| Crystal | Case | Theory | Remark | Result |
|---|---|---|---|---|
| reaction Al(C2H5)3* → Al(C2H5)2* + C2H5* on Al/Ni-terminated NiAl(110) precovered with 2.4 dmap per nm² | 1.64 nm² cell, dmap: 1-dimethylamino-2-propoxide | optB88-vdW//rev-vdW-DF2 | the same calculation in rev-vdW-DF2 missed its lab check on clean surfaces' barriers; the layer has a lower arrangement that the search missed; the saddle has no imaginary mode on a rigid slab; any barrier to entering the layer is left out | energy of the activated complex relative to the reactant in the gas phase -0.08 eV |
| surface reaction SiHCl3(ad) → SiCl3(ad) + H(ad) on the Si termination of tetragonal MoSi2(112) in the presence of preadsorbed Si (16.9 atoms per nm²) | lateral cell area: 1.24 nm² | optB88-vdW//rev-vdW-DF2 | the same calculation in rev-vdW-DF2 missed its lab check on clean surfaces' barriers; the layer has a lower arrangement that the search missed; the surface itself rearranges; counts from the reactant's rearranged layer | energy of the activated complex relative to the reactant in the gas phase -0.18 eV; transition-state destabilisation relative to the clean surface, both energies referenced to the gas (positive = less stable) -0.23 eV |
| CH3OH* → CH2OH* + H* step on ruthenium(0001) carrying 1.9 preadsorbed 1,3-cyclohexadiene (chd) molecules per nm² | 1.59 nm² cell, chd: 1,3-cyclohexadiene | r²SCAN+rVV10//rev-vdW-DF2 | the same calculation in rev-vdW-DF2 missed its lab check on clean surfaces' barriers; any barrier to entering the layer is left out | energy of the activated complex relative to the reactant in the gas phase 0.17 eV |
| the reaction HF* → F* + H* on Si-terminated Mo3Si(110) precovered with 17.7 F per nm² | 1.35 nm² cell | r²SCAN+rVV10//rev-vdW-DF2 | the same calculation in rev-vdW-DF2 missed its lab check on clean surfaces' barriers; the barrier may be too high, as the path starts above the reactants' lowest state; the surface itself rearranges; the layer rearranges into a higher form than its reference, and a lower one may exist | energy of the activated complex relative to the reactant in the gas phase 1.73 eV; transition-state destabilisation relative to the clean surface, both energies referenced to the gas (positive = less stable) 1.64 eV |
| reaction Cu(hfac)(cod)* → Cu(hfac)* + cod* on Al-terminated θ-CuAl2(001) precovered with 1.6 hfac per nm² | 1.83 nm² cell, cod: 1,5-cyclooctadiene, hfac: hexafluoroacetylacetonate | RPBE//rev-vdW-DF2 | the barrier may be far too high, as the path may not begin at the reactant's lowest pose; the surface itself rearranges; the layer rearranges into a higher form than its reference, and a lower one may exist; further bonds break past the saddle | energy of the activated complex relative to the reactant in the gas phase 1.63 eV |
| reaction Si3H8* → SiH3SiH2* + SiH3* on Si-terminated IrSi(011) (axes b < a < c) precovered with 5.1 F per nm² | lateral cell area: 1.57 nm² | RPBE//rev-vdW-DF2 | the surface itself rearranges; any barrier to entering the layer is left out; only an estimate, as no saddle converged; further bonds break past the saddle | energy of the activated complex relative to the reactant in the gas phase 0.84 eV |
| the reaction IrCp(CO)2* → Ir(CO)2* + (Cp)* on Ir(111) precovered with 5.6 CO per nm² | 1.61 nm² cell | optB88-vdW//rev-vdW-DF2 | the same calculation in rev-vdW-DF2 missed its lab check on clean surfaces' barriers | energy of the activated complex relative to the reactant in the gas phase -1.89 eV; transition-state destabilisation relative to the clean surface, both energies referenced to the gas (positive = less stable) 1.13 eV |
| Co(CO)3(NO)* → Co(CO)3* + NO* on Si-terminated CoSi2(111) with 5.4 CH3 nm⁻² preadsorbed | lateral cell area: 1.12 nm² | r²SCAN+rVV10//rev-vdW-DF2 | the same calculation in rev-vdW-DF2 missed its lab check on clean surfaces' barriers; the surface itself rearranges; any barrier to entering the layer is left out | energy of the activated complex relative to the reactant in the gas phase -0.82 eV |
| reaction I2* → 2 I* on Si-terminated MnP-type RhSi(011) (axes b < a < c) precovered with 17.7 F per nm² | lateral cell area: 1.58 nm² | rev-vdW-DF2 | this method missed its lab check on clean surfaces' barriers; the surface itself rearranges; the layer rearranges into a lower form than its reference; may include a further rebuilding of the surface; only an estimate, as no saddle converged | energy of the activated complex relative to the reactant in the gas phase 2.85 eV |
| the reaction SiH2I2* → SiH2I* + I* on Si-terminated NbSi2(10-12) precovered with 5.2 I per nm² | 1.53 nm² cell | optB88-vdW//rev-vdW-DF2 | the same calculation in rev-vdW-DF2 missed its lab check on clean surfaces' barriers; a lower path, on which other bonds change too, may exist | energy of the activated complex relative to the reactant in the gas phase 0.36 eV |
| reaction MoH2Cp2* → MoH2(cyclo[CCHCHCHCH])(Cp)* + H* on Mo(110) precovered with 10.3 CO per nm² | lateral cell area: 1.75 nm² | r²SCAN+rVV10//rev-vdW-DF2 | the same calculation in rev-vdW-DF2 missed its lab check on clean surfaces' barriers; the barrier may be far too high, as the path may not begin at the reactant's lowest pose; any barrier to entering the layer is left out | energy of the activated complex relative to the reactant in the gas phase -1.60 eV |
| the reaction HF* → F* + H* on Al/Ir-terminated IrAl(110) precovered with 11.7 F per nm² | 1.02 nm² cell | RPBE//rev-vdW-DF2 | the layer has a lower arrangement that the search missed; the surface itself rearranges; counts from the reactant's rearranged layer; the top may be too high, as its layer is in a higher form than the reactant's; may include a further rebuilding of the surface; any barrier to entering the layer is left out | energy of the activated complex relative to the reactant in the gas phase 0.58 eV |
| the reaction SiH3N(CH3)2* → SiH2N(CH3)2* + H* on Si-terminated C54-TiSi2(111) precovered with 10.3 Cl per nm² | 1.36 nm² cell | optB88-vdW//rev-vdW-DF2 | the same calculation in rev-vdW-DF2 missed its lab check on clean surfaces' barriers; the layer has a lower arrangement that the search missed; the surface itself rearranges; counts from the reactant's rearranged layer; the top may be too high, as its layer is in a higher form than the reactant's; may include a further rebuilding of the surface | energy of the activated complex relative to the reactant in the gas phase 1.09 eV |
| the reaction Co(iPr-amd)2* → Co(CH3CH(CH3)NC(CH3)NC(CH3)CH3)(iPr-amd)* + H* on Co/Si-terminated CoSi(100) precovered with 2.6 CH3 per nm² | 1.56 nm² cell, iPr-amd: N,N'-diisopropylacetamidinate | rev-vdW-DF2 | this method missed its lab check on clean surfaces' barriers; the barrier may be far too high, as the path may not begin at the reactant's lowest pose | energy of the activated complex relative to the reactant in the gas phase -2.29 eV |
| reaction RuCl4* → RuCl3* + Cl* on Ru/Si-terminated CsCl-type RuSi(110) with 4.1 N(CH3)2 per nm² preadsorbed | lateral cell area: 0.97 nm² | optB88-vdW//rev-vdW-DF2 | the same calculation in rev-vdW-DF2 missed its lab check on clean surfaces' barriers; the saddle has no imaginary mode on a rigid slab; the surface itself rearranges; the layer rearranges into a higher form than its reference, and a lower one may exist; any barrier to entering the layer is left out | energy of the activated complex relative to the reactant in the gas phase -1.30 eV |
| reaction SiH2I2* → SiH2I* + I* on Ni-terminated δ-Ni2Si(100) (axes b < a < c) precovered with 5.7 I per nm² | lateral cell area: 1.05 nm² | rev-vdW-DF2 | this method missed its lab check on clean surfaces' barriers; a lower path, on which other bonds change too, may exist | energy of the activated complex relative to the reactant in the gas phase -0.25 eV; transition-state destabilisation relative to the clean surface, both energies referenced to the gas (positive = less stable) 2.09 eV |
| SiH4(a) → SiH3(a) + H(a) on Si-terminated t-WSi2(112) predosed to a coverage of 14.5 O atoms/nm² | lateral cell area: 1.24 nm² | optB88-vdW//rev-vdW-DF2 | the same calculation in rev-vdW-DF2 missed its lab check on clean surfaces' barriers; the layer has a lower arrangement that the search missed; the barrier may be too high, as the path starts above the reactants' lowest state; the surface itself rearranges; the layer rearranges into a higher form than its reference, and a lower one may exist; may include a further rebuilding of the surface | energy of the activated complex relative to the reactant in the gas phase 1.95 eV |
| N2H4* → NH2NH* + H* on Rh(211) already carrying 2.8 × 10¹⁴ CH2CHCH2/cm² | lateral cell area: 1.07 nm² | r²SCAN+rVV10//rev-vdW-DF2 | the same calculation in rev-vdW-DF2 missed its lab check on clean surfaces' barriers; any barrier to entering the layer is left out; the slab's lower magnetic state isn't used | energy of the activated complex relative to the reactant in the gas phase -0.74 eV |
| reaction Al(CH3)2Cl* → Al(CH3)2* + Cl* on Al-terminated γ-TiAl(110) precovered with 8.8 CH3 per nm² | lateral cell area: 1.37 nm² | RPBE//rev-vdW-DF2 | the layer has a lower arrangement that the search missed; the barrier may be too high, as the path starts above the reactants' lowest state; the saddle has no imaginary mode on a rigid slab; the surface itself rearranges; counts from the reactant's rearranged layer; the top may be too high, as its layer is in a higher form than the reactant's; the search may have missed a lower arrangement of the layer; may include a further rebuilding of the surface; the layer is metastable | energy of the activated complex relative to the reactant in the gas phase 2.97 eV |
| the reaction RuH2(PF3)4* → RuH2(PF3)3* + PF3* on Al-terminated RuAl(100) precovered with 4.3 C2H5 per nm² | 1.61 nm² cell | r²SCAN+rVV10//rev-vdW-DF2 | the same calculation in rev-vdW-DF2 missed its lab check on clean surfaces' barriers; the barrier may be too high, as the path starts above the reactants' lowest state | energy of the activated complex relative to the reactant in the gas phase 0.90 eV |
| the reaction Pt(CH3)3(Cp)* → Pt(CH2)(CH3)2(Cp)* + H* on Si-terminated PtSi(011) (axes b < a < c) precovered with 15.8 Si per nm² | 1.58 nm² cell | RPBE//rev-vdW-DF2 | the search may have missed a lower arrangement of the layer | energy of the activated complex relative to the reactant in the gas phase 2.15 eV |
| reaction Ni(CH2CHCH2)(Cp)* → Ni(CH2CHCH2)* + (Cp)* on Si-terminated NiSi2(111) precovered with 5.2 I per nm² | lateral cell area: 1.15 nm² | optB88-vdW//rev-vdW-DF2 | the same calculation in rev-vdW-DF2 missed its lab check on clean surfaces' barriers; any barrier to entering the layer is left out; DFT didn't follow the whole path | energy of the activated complex relative to the reactant in the gas phase -0.22 eV |
| reaction Ni(tmeda)Cl2* → NiCl2* + tmeda* on Ni/Si-terminated NiSi(111) precovered with 2.6 Si per nm² | 1.54 nm² cell, tmeda: tetramethylethylenediamine | r²SCAN+rVV10//rev-vdW-DF2 | the same calculation in rev-vdW-DF2 missed its lab check on clean surfaces' barriers; the saddle has no imaginary mode on a rigid slab; the surface itself rearranges; DFT didn't follow the whole path; may be bound too weakly, as this method favours another spin; further bonds break past the saddle | energy of the activated complex relative to the reactant in the gas phase -0.51 eV |